fcc Cu / EAM (force field) / polycrystalline longitudinal sound velocity: 4.773 km s⁻¹ / aggregate shear-wave velocity VS: 2.315 km s⁻¹ / Debye temperature from elastic constants: 340.1 K [experiment: longitudinal speed of sound = 4560 m/s, or 4.56 km/s, transverse speed of sound = 2325 m/s (298 K, annealed), Debye temperature = 320 K (calorimetric)]
NiAgIn3 [P3m1] / MACE-MPA-0 (machine-learned potential) / formation energy: -0.05 eV atom⁻¹
diamond (C), (110) surface, film thickness: 8.8 Å, termination: H / PBE0@PBE / calculated VBM–CBM gap: 3.50 eV [experiment: bulk C (diamond, Fd-3m): band gap = 5.4 eV (298 K)]
HfTaSe4, sheet, under -3% of biaxial strain in its plane / PBE / electronic density of states near the Fermi level (within about 0.4 eV): 0.366 states/eV per atom
wurtzite MgO [#186], (10-10) surface, 14.3 Å slab / HSE06 / calculated VBM–CBM gap: 4.37 eV [experiment: bulk MgO (rock-salt, Fm-3m): band gap = 7.8 eV (approximate)]
Ta2Se8I [I422] / PBE / calculated gap between the highest occupied and lowest unoccupied levels: 0.000 eV
ordered Ga0.5Al1.5O3 [#148], (11-20) surface, 9.8 Å slab / PBEsol / E_vac − E_CBM: 4.19 eV
Li3Al2GaO6 [C2/m], (010) surface, 4.3 Å film / r2SCAN+D4 / IP: 5.64 eV